Calculated properties

A neutral S vacancy (site 1 of 5) in Hf3ZrS5Te3 (Pm) (24-atom cell, from the pure elements) was studied in BEEF-vdW (remark: doubtful: it includes the strain energy of another functional's geometry), where its E_form equals 4.09 eV.

Within r²SCAN+rVV10+SOC, substitutional indium on the gallium site (In_Ga) in yttrium rhodium gallium germanide Y₂Rh₃GaGe₄ (P4̄m2) (1 out of 4) (remark: doubtful: it includes the strain energy of another functional's geometry) is found to have a substitution energy of 0.31 eV.

Within MACE-MPA-0 (machine-learned potential), a neutral Cd vacancy (site 2 of 2) in Cd3ZnO4 (Cmmm) (32-atom cell, from the pure elements) is found to have an E_form of 2.80 eV.

Substitutional bromine on the chlorine site (Br_Cl) in Sr₂HFCl₂ (P4̄m2) (1 out of 16) was studied in GGA-PBEsol, where its substitution energy equals 0.47 eV.

The (112̄0) surface of Ti₄GaGeN₂ (P6̄m2) (6.0 Å thick film) was studied in HSE06 hybrid DFT (remark: doubtful: it includes the strain energy of another functional's geometry), where its E_surf equals 2.07 J/m².

FeCoPt6 (Fm-3m) was studied in GAM, where its cell volume per atom equals 15.0 Å^3/atom.

Within r2SCAN meta-GGA, a two-dimensional (2D) nanosheet of OsO₂Cl₂ (remark: doubtful: the cells may be in different spin or electronic states, so their differences needn't come from the stated change) is found to have a workfunction of 7.28 eV.

Within GGA-PBEsol, the (112̄0) surface of K₃Cl₂I (P3̄m1) (4.6 Å thick film) is found to have an ionization potential of 5.55 eV.

Within HSE12, a neutral bismuth vacancy (V_Bi) in a sheet of Bi₂Sb₂S₃Te₃ (supercell size: 20 atoms) is found to have a calculated width of the largest electronic gap close to EF of 0.915 eV and a calculated E_gap (HOMO-LUMO) of 0.000 eV.

The (001) surface of niobium silicide NbSi (P2₁3) (5.0 Å thick film) was studied in r²SCAN+rVV10, where its workfunction equals 3.94 eV.

Within r2SCAN meta-GGA, the strontium cobalt phosphide SrCo₂P₄ (I4/mmm) is found to have a N(E) within ~0.4 eV of EF of 0.518 states/eV per atom.

A neutral Si-on-Ge antisite (next to 1 Si and 3 Sn) in SnGe4Si9 (R3m) (42-atom cell) was studied in r²SCAN-L, where its N(E) within ~0.4 eV of EF equals 0.060 states/eV per atom.

Substitutional titanium on the calcium site (Ti_Ca) (next to 12 Al and 4 Ca) in intermetallic Ca₃YAl₈ (P3m1) (1 out of 9) was studied in r²SCAN+D3(BJ), where its substitution energy equals 0.80 eV.

Ge substituting for Zn in ZnWO4 (P2/c) (1 in 4) was studied in HISS, where its calculated E_gap (HOMO-LUMO) equals 2.455 eV.

Within SevenNet-0+D3(BJ) (machine-learned potential), a neutral tellurium vacancy (V_Te) in Mg₂Zn₂Se₃Te (Cm) (32-site supercell, all Δμ = 0 relative to the elemental phases) is found to have an E_form of 3.19 eV.

Within r2SCAN meta-GGA, a neutral F vacancy (7-fold site) in Ba4CaF10 (I4/m) (30-atom cell, from the pure elements) is found to have an E_form of 6.73 eV.

Substitutional niobium on the cobalt site (Nb_Co) in CsCl-type CoSi (Pm3̄m) (25% Nb doping) was studied in DFT-LDA (remark: doubtful), where its total spin moment ms of the cell equals 0.000 Bohr magnetons and its maximum local spin moment equals 0.000 Bohr magnetons.

Within r²SCAN+rVV10, the (001) surface of NaCoF3 (Pnma) (10.7 Å film) (remark: not the ground state) is found to have a maximum local spin moment of 2.711 Bohr magnetons.

Pb substituting for Mo (site 2 of 4) in TaMo15 (Pm-3m) (1 in 30) was studied in HSE06 hybrid DFT, where its substitution energy equals 2.13 eV.

Substitutional bismuth on the tellurium site (Bi_Te) (site 2 of 2) in Pb₄SnSe₂Te₃ (C2/m) (1 out of 9) was studied in MS-PBEl (remark: doubtful: it includes the strain energy of another functional's geometry), where its substitution energy equals 1.42 eV.

Within HSE06+D3(BJ), Ca substituting for Sn in 1T-SnSe2 (P-3m1) (1 in 9) (remark: doubtful: it includes the strain energy of another functional's geometry) is found to have a substitution energy of -0.44 eV.

The (10-10) surface of Cd3SSe2 (P63mc) (7.3 Å film) was studied in DFT-LDA, where its conduction band minimum below the vacuum level equals 4.57 eV.

Within DFT-LDA, substitutional zirconium on the strontium site (Zr_Sr) in cubic SrTiO₃ (25% Zr doping) (remark: doubtful: the moment doesn't fit the electron count, so bands are partly filled on this k-mesh) is found to have a total spin moment ms of the cell of 1.056 Bohr magnetons and a maximum local spin moment of 0.219 Bohr magnetons.

Within HSE06 hybrid DFT, intermetallic Sr₂MgZnBi₄ (I4̄m2) (remark: doubtful: the gap is so narrow that the bands may be crossed or inverted) is found to have a calculated lowest direct bandgap of 0.554 eV.

the sodium chromium oxide Na₃CrO₄ (I4̄2m) was studied in HSE06 hybrid DFT (remark: doubtful: it includes the strain energy of another functional's geometry), where its enthalpy of formation equals -1.77 eV/atom.

The (100) surface of Ba₂MgAsSb (Cmc2₁) (9.5 Å thick film) was studied in HSE06 hybrid DFT, where its ⟨dNN⟩ equals 2.932 Å, its slab thickness d between the centres of the outermost atoms equals 8.089 Å and its closest atom–atom distance equals 2.558 Å.

Substitutional chlorine on the sulfur site (Cl_S) (site 5 of 5) in Cd₄Zn₄S₅Te₃ (P3m1) (1 out of 15) was studied in GGA-PBEsol, where its substitution energy equals 0.61 eV.

Within r2SCAN meta-GGA, substitutional gold on the platinum site (Au_Pt) in intermetallic RhPtCu₂ (Cm) (1 out of 9) is found to have a N(E) within ~0.4 eV of EF of 0.923 states/eV per atom.

N substituting for O (3-fold site) in K3NaMo2O8 (P-3m1) (1 in 24) was studied in r2SCAN meta-GGA, where its total spin moment ms of the cell equals 1 Bohr magnetons and its maximum local spin moment equals 0.617 Bohr magnetons.

Within r²SCAN+rVV10, a sheet of ScGeSe3 (Cmc21) (2 layers) is found to have a ⟨dNN⟩ of 2.554 Å, a vertical distance between the top and bottom atoms of 16.01 Å and an average interlayer spacing of 9.498 Å.

Within PBEsol+DMFT, the titanium vanadium niobium oxide TiV₂NbO₈ (Pm) is found to have a maximum PM-phase persistent d-shell moment of 1.647 Bohr magnetons and a largest instantaneous d-shell magnetic moment of 2.095 Bohr magnetons.

Within GGA-PBEsol, a (001) film of ZrAgAl (about 11 Å thick (on the ordered crystal's own axes)) is found to have a unit-cell edge length a of 3.100 Å, a b of 16.02 Å, a ⟨dNN⟩ of 2.707 Å and a vertical distance between the top and bottom atoms of 8.979 Å.